Simulation summary

- amorphous InGaZnO4 of low density (4.75 g/cm³), O atom (bonded to 2 In and 1 Ga; 2.96 Å from the defect) at an O vacancy (charge 0; the missing O was bonded to 1 In, 1 Ga and 1 Zn; nearest metals In at 1.7 Å, Ga at 1.7 Å, Zn at 2.4 Å, Ga at 3.0 Å and Zn at 3.7 Å): LAK on r2SCAN geometries (remark: such values missed their lab check; a learned potential made the glass) quadrupole coupling C_Q of ¹⁷O 4.51 MHz
- H2O on the dehydroxylated, siloxane-bridged α-quartz SiO2(0001) surface, coverage 0.70 per nm², intact: RPBE-D3//r2SCAN+rVV10 (remark: not checked against measurements) adsorption energy (negative if bound) -0.20 eV
- adsorbed manganese cluster of 3 atoms on single-layer WS2, lowest heaped or upright form: r2SCAN+rVV10 (remark: its magnetic state differs between methods) shortest Mn-Mn distance within the cluster 2.32 Å, shortest distance to a surface S atom 2.14 Å, net Bader charge on the cluster 1.14 e, net Hirshfeld spin moment on the cluster 8.4 μB, adhesion energy against the free cluster frozen in this shape (positive if bound) 2.17 eV
- fcc Al Σ59(7-13)/[11-2] symmetric tilt boundary: RPBE (remark: the same calculation in r2SCAN missed its lab check) grain boundary energy 0.488 J/m²
- clean platinum (111) surface, reaction Hf(NMe2)4 → Hf(NMe2)3* + NMe2* (Hf(NMe2)4 = tetrakis(dimethylamido)hafnium) at a full inhibitor layer of aniline (bound by aniline → aniline*; 1.8 per nm²), 1.67 nm² cell, gas at 10 Pa: transition-state theory on rev-vdW-DF2//r2SCAN+rVV10 (remark: not checked against measurements; an unconfirmed saddle; other bonds change too; the inhibitors move aside, over an unknown barrier; the product can fall back, so it assumes a further step that takes 1 s; with estimated vibrations) log10 of the net rate per site in s⁻¹, ignoring competing reactions (150 °C) -14.9, log10 of the net rate per site in s⁻¹, ignoring competing reactions (250 °C) -14.2, log10 of the net rate per site in s⁻¹, ignoring competing reactions (350 °C) -14.8
- beta-gallium(III) oxide, V(O)–Sn(Ga) pair, in its lowest form at each charge: HSE06 hybrid DFT (remark: not checked against measurements) relaxation volume (charge +1, Fermi level at the valence band top) 2.0 Å³, relaxation volume (charge +1, Fermi level at the conduction band bottom) 9.4 Å³, slope of the formation energy with tensile biaxial strain in the (001) plane (charge +1, Fermi level at the valence band top) -54 meV/%, slope of the formation energy with tensile strain under uniaxial stress along [100] (charge +1, Fermi level at the valence band top) 21 meV/%
- free pair of neutral lithium and tantalum atoms, lowest electronic state found, the interaction energy over the bare nuclei's repulsion: scalar-relativistic r2SCAN (remark: not checked against measurements; lacks spin-orbit coupling, which matters here) screening function (1.3 Å apart) 0.00342, screening function (1.4 Å apart) 0.00254, screening function (1.5 Å apart) 0.00195, screening function (1.6 Å apart) 0.00148, screening function (1.8 Å apart) 0.000539, screening function (2 Å apart) -0.000113
- gaseous Hf(MeCp)2(OMe), name: methoxobis(methylcyclopentadienyl)hafnium: ωB97M-V without VV10//ωB97X-D3(BJ) dipole moment 0.59 D
- antiparallel bilayer PtS2 with AbC AcB stacking, sites lettered from the bottom, anions in capitals, doped by two symmetric gates, carriers at 300 K, atoms held fixed: rev-vdW-DF2 with spin-orbit coupling (remark: not checked against measurements) share of the carriers on layer 1 from the bottom with 0.3×10¹³ electrons per cm² 0.39, share of the carriers on layer 2 from the bottom with 0.3×10¹³ electrons per cm² 0.61, share of the carriers on layer 1 from the bottom with 1×10¹³ electrons per cm² 0.40, share of the carriers on layer 2 from the bottom with 1×10¹³ electrons per cm² 0.60, share of the carriers on layer 1 from the bottom with 3×10¹³ electrons per cm² 0.41, share of the carriers on layer 2 from the bottom with 3×10¹³ electrons per cm² 0.59
- the reaction cyclo[C(C(C)(CH))CHCHCCHCH]* → CHCHC(C(C)(CH))CHCHC* on Ru(10-11): RPBE//rev-vdW-DF2 activation barrier from the adsorbed reactant 1.06 eV
- Si(100)-(2×1), with one H on each dimer atom, reaction SnCl4 → SnCl3* + Cl*, 1.18 nm² cell, gas at 10 Pa: transition-state theory on optB88-vdW//r2SCAN+rVV10 (remark: r2SCAN+rVV10 missed its lab check on sticking probabilities; with estimated vibrations) log10 of the net rate per site in s⁻¹, ignoring competing reactions (150 °C) -13.5, log10 of the net rate per site in s⁻¹, ignoring competing reactions (250 °C) -10.9, log10 of the net rate per site in s⁻¹, ignoring competing reactions (350 °C) -9.1, log10 of the net rate per site in s⁻¹, ignoring competing reactions (450 °C) -7.8
- Li2AgSn (space group F-43m), averaged over orientations, single crystal with fully diffuse surfaces: RPBE + a Boltzmann size-effect model (remark: not checked against measurements; its bulk resistivity comes from a calculation that missed its lab check) square-wire resistivity at 295 K (5 nm wide) 35.3 μΩ cm, square-wire resistivity at 295 K (10 nm wide) 22.9 μΩ cm, square-wire resistivity at 295 K (20 nm wide) 16.6 μΩ cm, square-wire resistivity at 295 K (50 nm wide) 13.0 μΩ cm